Computed values

- amorphous Si₀.₂₈C₀.₂₇H₀.₄₅ (density 2.255 g/cm³): DFT-r2SCAN (remark: a learned potential made the glass) low-frequency dielectric constant 7.10
- amorphous Si₀.₅La₀.₂₆Zr₀.₁₆B₀.₀₈O₁.₃₃N₀.₃₃: DFT-r2SCAN (remark: a learned potential made the glass) low-frequency dielectric constant 12.7
- amorphous Ge₂₅Te₇₅: DFT-r2SCAN (remark: a learned potential made the glass) low-frequency dielectric constant 34.1
- amorphous SiO₂-GeO₂ (molar ratio 54:46): DFT-r2SCAN (remark: a learned potential made the glass) low-frequency dielectric constant 4.42